Relaxed structures from a DFT study of SiN(CH3)2 adsorbed on Ni/Si-terminated NiSi(010) (axes b < a < c)

They can include metastable forms and reference structures, such as a clean host or a free molecule. Learned potentials proposed many of the starting structures, and made any amorphous part.

A slab (C2H6NNi40Si41), relaxed in rev-vdW-DF2 with the first 32 atoms held:
90
Lattice="11.2008 0 0 -5.6004 10.3126 0 0 0 25" pbc="T T F"
Ni 1.742 0.04 6
Ni 7.342 0.04 6
Si -0.473 0.931 6
Si 5.128 0.931 6
Ni 1.058 2.618 6
Ni 6.659 2.618 6
Si 3.273 3.509 6
Si 8.873 3.509 6
Ni 1.742 5.196 6
Ni 7.343 5.196 6
Si -0.473 6.087 6
Si 5.128 6.087 6
Ni 1.058 7.774 6
Ni 6.659 7.774 6
Si -2.328 8.666 6
Si 3.273 8.666 6
Si 2.328 1.647 7.682
Si 7.928 1.647 7.682
Ni -1.058 2.538 7.682
Ni 4.542 2.538 7.682
Si 0.473 4.225 7.682
Si 6.073 4.225 7.682
Ni -1.742 5.117 7.682
Ni 3.858 5.117 7.682
Si -3.273 6.803 7.682
Si 2.328 6.803 7.682
Ni -1.058 7.695 7.682
Ni 4.542 7.695 7.682
Si 0.473 9.382 7.682
Si 6.073 9.382 7.682
Ni -1.742 10.273 7.682
Ni 3.858 10.273 7.682
Si -0.433 0.95 9.314
Ni 1.08 2.635 9.347
Si 8.855 3.513 9.32
Ni 1.762 5.197 9.341
Ni 7.35 5.203 9.332
Si -0.452 6.117 9.343
Si 5.156 6.092 9.332
Si 3.232 8.662 9.327
Ni 1.767 0.046 9.364
Ni 7.307 0.051 9.386
Si 5.091 0.927 9.399
Ni 6.637 2.621 9.354
Si 3.289 3.491 9.371
Ni 1.042 7.797 9.374
Ni 6.679 7.794 9.383
Si -2.291 8.692 9.396
Ni 3.848 10.292 10.913
Si 7.971 1.703 11.001
Ni -1.058 2.558 10.969
Si 0.491 4.213 11.021
Si 6.072 4.211 11.027
Ni -1.705 5.118 10.962
Ni 3.886 5.107 10.995
Si -3.249 6.766 11.013
Si 2.359 6.78 11.016
Ni 4.522 7.686 10.974
Si 6.012 9.413 11.006
Si 2.324 1.632 11.053
Ni 4.535 2.522 11.106
Ni -1.088 7.708 11.138
Si 0.46 9.383 11.097
Ni -1.712 10.268 11.183
Ni 7.442 0.114 12.519
Ni 6.608 7.787 12.472
Ni 1.644 0.075 12.619
Si 10.705 0.911 12.617
Ni 1.036 2.639 12.585
Ni 6.776 2.716 12.589
Ni 1.755 5.213 12.574
Ni 7.356 5.223 12.56
Si -0.381 6.01 12.647
Ni 1.109 7.771 12.551
Si 3.237 8.647 12.625
Si 3.202 3.506 12.687
Si 8.917 3.545 12.698
Si 5.194 6.044 12.658
Si 5.338 1 12.769
Si -2.496 8.575 12.756
Si 3.386 0.498 13.988
H 0.208 8.851 14.334
N -1.908 8.927 14.544
C -0.571 8.591 15.07
H -3.934 8.792 15.187
H -0.505 7.518 15.307
C -2.934 8.503 15.537
H -2.899 7.41 15.662
H -0.384 9.18 15.984
H -2.729 8.994 16.502

A slab (C2H6NNi40Si41), relaxed in rev-vdW-DF2 with the first 32 atoms held:
90
Lattice="11.2008 0 0 -5.6004 10.3126 0 0 0 25" pbc="T T F"
Ni 1.742 0.04 6
Ni 7.342 0.04 6
Si -0.473 0.931 6
Si 5.128 0.931 6
Ni 1.058 2.618 6
Ni 6.659 2.618 6
Si 3.273 3.509 6
Si 8.873 3.509 6
Ni 1.742 5.196 6
Ni 7.343 5.196 6
Si -0.473 6.087 6
Si 5.128 6.087 6
Ni 1.058 7.774 6
Ni 6.659 7.774 6
Si -2.328 8.666 6
Si 3.273 8.666 6
Si 2.328 1.647 7.682
Si 7.928 1.647 7.682
Ni -1.058 2.538 7.682
Ni 4.542 2.538 7.682
Si 0.473 4.225 7.682
Si 6.073 4.225 7.682
Ni -1.742 5.117 7.682
Ni 3.858 5.117 7.682
Si -3.273 6.803 7.682
Si 2.328 6.803 7.682
Ni -1.058 7.695 7.682
Ni 4.542 7.695 7.682
Si 0.473 9.382 7.682
Si 6.073 9.382 7.682
Ni -1.742 10.273 7.682
Ni 3.858 10.273 7.682
Ni 1.059 2.622 9.349
Si 3.266 3.523 9.346
Si 8.855 3.512 9.339
Ni 1.75 5.211 9.35
Si -0.45 6.096 9.334
Ni 6.641 7.788 9.342
Si -2.34 8.689 9.338
Ni 1.74 0.051 9.366
Ni 7.355 0.053 9.365
Si -0.471 0.93 9.354
Si 5.148 0.934 9.351
Ni 6.672 2.631 9.391
Ni 7.331 5.208 9.357
Si 5.104 6.097 9.368
Ni 1.066 7.789 9.378
Si 3.262 8.672 9.357
Si 2.354 1.65 11.035
Ni -1.069 2.53 11.001
Ni 4.546 2.55 11.009
Si 0.449 4.212 10.986
Si 6.036 4.256 11.035
Ni -1.731 5.124 10.979
Si -3.253 6.82 10.998
Ni -1.068 7.72 10.981
Ni 4.486 7.694 11.043
Si 6.052 9.355 11.028
Ni -1.692 10.286 11.049
Si 7.973 1.661 11.078
Ni 3.828 5.113 11.074
Si 2.264 6.73 11.119
Si 0.487 9.387 11.056
Ni 3.875 10.278 11.061
Ni 1.773 0.04 12.543
Ni 7.315 5.29 12.536
Ni 7.347 0.094 12.609
Ni 6.701 2.717 12.566
Ni 0.998 7.783 12.607
Ni 6.673 7.803 12.56
Si -0.335 0.851 12.673
Si 5.237 0.976 12.668
Ni 1.056 2.626 12.656
Si 3.201 3.456 12.662
Si 8.846 3.63 12.74
Ni 1.572 5.102 12.709
Si -0.551 6.125 12.707
Si 5.182 6.098 12.689
Si -2.384 8.61 12.675
Si 3.142 8.628 12.668
Si -0.305 3.876 13.954
N -0.276 3.873 15.667
H 1.739 3.272 15.776
H -2.287 4.49 15.819
C 0.912 3.552 16.443
C -1.427 4.269 16.467
H 0.716 2.705 17.125
H 1.23 4.418 17.053
H -1.199 5.171 17.063
H -1.716 3.461 17.162

A slab (C2H6NNi40Si41), relaxed in rev-vdW-DF2 with the first 32 atoms held:
90
Lattice="11.2008 0 0 -5.6004 10.3126 0 0 0 25" pbc="T T F"
Ni 1.742 0.04 6
Ni 7.342 0.04 6
Si -0.473 0.931 6
Si 5.128 0.931 6
Ni 1.058 2.618 6
Ni 6.659 2.618 6
Si 3.273 3.509 6
Si 8.873 3.509 6
Ni 1.742 5.196 6
Ni 7.343 5.196 6
Si -0.473 6.087 6
Si 5.128 6.087 6
Ni 1.058 7.774 6
Ni 6.659 7.774 6
Si -2.328 8.666 6
Si 3.273 8.666 6
Si 2.328 1.647 7.682
Si 7.928 1.647 7.682
Ni -1.058 2.538 7.682
Ni 4.542 2.538 7.682
Si 0.473 4.225 7.682
Si 6.073 4.225 7.682
Ni -1.742 5.117 7.682
Ni 3.858 5.117 7.682
Si -3.273 6.803 7.682
Si 2.328 6.803 7.682
Ni -1.058 7.695 7.682
Ni 4.542 7.695 7.682
Si 0.473 9.382 7.682
Si 6.073 9.382 7.682
Ni -1.742 10.273 7.682
Ni 3.858 10.273 7.682
Ni 7.362 0.05 9.344
Si 5.142 0.956 9.338
Si -0.451 6.092 9.337
Si 5.138 6.102 9.344
Ni 6.654 7.792 9.348
Si -2.346 8.674 9.337
Ni 1.738 0.051 9.376
Si -0.458 0.937 9.355
Ni 1.048 2.634 9.364
Ni 6.664 2.633 9.365
Si 3.255 3.509 9.351
Si 8.874 3.506 9.355
Ni 1.731 5.205 9.391
Ni 7.345 5.195 9.352
Ni 1.073 7.79 9.357
Si 3.298 8.673 9.367
Si 7.946 1.62 11.028
Si 6.04 4.225 11.033
Ni -1.729 5.112 10.998
Ni 3.854 5.128 11.002
Si -3.248 6.794 10.986
Si 2.362 6.832 11.037
Ni -1.067 7.698 10.983
Si 0.45 9.397 11.001
Ni -1.731 10.302 10.979
Ni 3.916 10.275 11.042
Si 2.315 1.656 11.057
Ni -1.073 2.538 11.058
Ni 4.492 2.545 11.05
Si 0.429 4.236 11.076
Ni 4.571 7.687 11.072
Si 6.136 9.307 11.115
Ni 6.626 2.62 12.544
Ni 1.086 7.867 12.542
Ni 1.798 0.05 12.603
Ni 7.326 0.067 12.558
Ni 1.054 2.672 12.609
Ni 7.344 5.206 12.645
Ni 1.702 5.288 12.564
Si -0.343 0.893 12.671
Si 5.179 0.875 12.684
Si 8.736 3.43 12.662
Si 3.17 3.552 12.679
Si 5.197 6.028 12.661
Si -0.44 6.199 12.737
Ni 6.826 7.681 12.71
Si -2.253 8.71 12.705
Si 3.219 8.68 12.683
Si -2.491 6.461 13.944
N -2.525 6.442 15.658
H 6.636 5.925 15.754
H -0.491 6.97 15.824
C 7.471 6.168 16.427
C -1.363 6.782 16.465
H 7.186 7.043 17.039
H 7.629 5.31 17.105
H -1.555 7.689 17.068
H -1.113 5.958 17.157

A slab (C2H6NNi40Si41), relaxed in rev-vdW-DF2 with the first 32 atoms held:
90
Lattice="11.2008 0 0 -5.6004 10.3126 0 0 0 25" pbc="T T F"
Ni 1.742 0.04 6
Ni 7.342 0.04 6
Si -0.473 0.931 6
Si 5.128 0.931 6
Ni 1.058 2.618 6
Ni 6.659 2.618 6
Si 3.273 3.509 6
Si 8.873 3.509 6
Ni 1.742 5.196 6
Ni 7.343 5.196 6
Si -0.473 6.087 6
Si 5.128 6.087 6
Ni 1.058 7.774 6
Ni 6.659 7.774 6
Si -2.328 8.666 6
Si 3.273 8.666 6
Si 2.328 1.647 7.682
Si 7.928 1.647 7.682
Ni -1.058 2.538 7.682
Ni 4.542 2.538 7.682
Si 0.473 4.225 7.682
Si 6.073 4.225 7.682
Ni -1.742 5.117 7.682
Ni 3.858 5.117 7.682
Si -3.273 6.803 7.682
Si 2.328 6.803 7.682
Ni -1.058 7.695 7.682
Ni 4.542 7.695 7.682
Si 0.473 9.382 7.682
Si 6.073 9.382 7.682
Ni -1.742 10.273 7.682
Ni 3.858 10.273 7.682
Ni 1.059 2.622 9.349
Si 3.266 3.523 9.346
Si 8.855 3.512 9.339
Ni 1.75 5.211 9.35
Si -0.45 6.096 9.334
Ni 6.641 7.788 9.342
Si -2.34 8.689 9.338
Ni 1.739 0.051 9.366
Ni 7.355 0.053 9.365
Si -0.471 0.93 9.354
Si 5.148 0.934 9.351
Ni 6.672 2.631 9.391
Ni 7.331 5.208 9.356
Si 5.104 6.097 9.368
Ni 1.066 7.789 9.378
Si 3.263 8.672 9.357
Si 2.354 1.65 11.035
Ni -1.069 2.53 11.001
Ni 4.546 2.55 11.009
Si 0.449 4.211 10.986
Si 6.036 4.256 11.035
Ni -1.731 5.124 10.979
Si -3.253 6.82 10.998
Ni -1.068 7.72 10.981
Ni 4.486 7.694 11.043
Si 6.053 9.355 11.028
Ni -1.692 10.286 11.049
Si 7.973 1.661 11.078
Ni 3.829 5.114 11.074
Si 2.264 6.73 11.119
Si 0.487 9.387 11.056
Ni 3.875 10.278 11.061
Ni 1.774 0.04 12.543
Ni 7.315 5.29 12.536
Ni 7.347 0.094 12.609
Ni 6.702 2.717 12.566
Ni 0.998 7.783 12.606
Ni 6.674 7.803 12.56
Si -0.335 0.851 12.673
Si 5.238 0.977 12.668
Ni 1.057 2.626 12.656
Si 3.201 3.457 12.662
Si 8.846 3.631 12.74
Ni 1.572 5.102 12.708
Si -0.552 6.125 12.707
Si 5.182 6.098 12.689
Si -2.383 8.61 12.675
Si 3.141 8.628 12.668
Si -0.303 3.877 13.954
N -0.273 3.876 15.667
H 1.736 3.253 15.775
H -2.274 4.522 15.819
C 0.913 3.543 16.443
C -1.417 4.288 16.467
H 0.707 2.698 17.124
H 1.24 4.404 17.052
H -1.177 5.188 17.062
H -1.718 3.485 17.163

A slab (C2H6NNi40Si41), relaxed in rev-vdW-DF2 with the first 32 atoms held:
90
Lattice="11.2008 0 0 -5.6004 10.3126 0 0 0 25" pbc="T T F"
Ni 1.742 0.04 6
Ni 7.342 0.04 6
Si -0.473 0.931 6
Si 5.128 0.931 6
Ni 1.058 2.618 6
Ni 6.659 2.618 6
Si 3.273 3.509 6
Si 8.873 3.509 6
Ni 1.742 5.196 6
Ni 7.343 5.196 6
Si -0.473 6.087 6
Si 5.128 6.087 6
Ni 1.058 7.774 6
Ni 6.659 7.774 6
Si -2.328 8.666 6
Si 3.273 8.666 6
Si 2.328 1.647 7.682
Si 7.928 1.647 7.682
Ni -1.058 2.538 7.682
Ni 4.542 2.538 7.682
Si 0.473 4.225 7.682
Si 6.073 4.225 7.682
Ni -1.742 5.117 7.682
Ni 3.858 5.117 7.682
Si -3.273 6.803 7.682
Si 2.328 6.803 7.682
Ni -1.058 7.695 7.682
Ni 4.542 7.695 7.682
Si 0.473 9.382 7.682
Si 6.073 9.382 7.682
Ni -1.742 10.273 7.682
Ni 3.858 10.273 7.682
Si 5.146 0.92 9.336
Si 3.229 3.507 9.323
Si 5.17 6.102 9.311
Ni 6.678 7.795 9.343
Si 3.254 8.692 9.322
Ni 1.756 0.05 9.355
Ni 7.342 0.056 9.355
Si -0.469 0.947 9.35
Ni 1.041 2.63 9.354
Ni 6.674 2.623 9.372
Si 8.89 3.518 9.378
Ni 1.711 5.203 9.394
Ni 7.367 5.204 9.366
Si -0.5 6.096 9.378
Ni 1.033 7.783 9.374
Si -2.31 8.654 9.374
Ni 4.522 2.514 10.945
Ni 3.875 5.128 10.921
Ni 4.542 7.723 10.943
Si 2.33 1.664 11.049
Si 6.007 4.236 10.986
Si 2.39 6.843 10.985
Si 0.45 9.379 11.038
Si 6.081 9.383 11.005
Ni -1.73 10.267 11.021
Ni 3.883 10.28 11.019
Si 7.934 1.636 11.073
Ni -1.086 2.517 11.066
Si 0.456 4.164 11.084
Ni -1.724 5.125 11.111
Si -3.278 6.799 11.058
Ni -1.093 7.681 11.142
Ni 1.863 5.219 12.449
Ni 6.542 2.652 12.516
Ni 1.141 7.824 12.542
Ni 7.344 0.043 12.585
Ni 1.753 0.078 12.559
Si 3.285 3.466 12.627
Ni 7.196 5.259 12.55
Ni 6.604 7.814 12.562
Si -0.362 0.835 12.676
Si 5.176 0.871 12.687
Ni 1.079 2.654 12.742
Si 8.626 3.508 12.677
Si -0.273 6.076 12.683
Si 5.061 6.112 12.669
Si 3.281 8.627 12.694
Si -2.445 8.664 12.71
Si -0.629 3.438 13.973
N -0.626 5.401 14.431
H -2.74 5.693 14.412
H 1.446 5.294 14.929
C -1.88 5.835 15.091
H -1.818 6.905 15.347
C 0.511 5.684 15.357
H 0.614 6.771 15.504
H -2.05 5.244 16.004
H 0.32 5.192 16.323
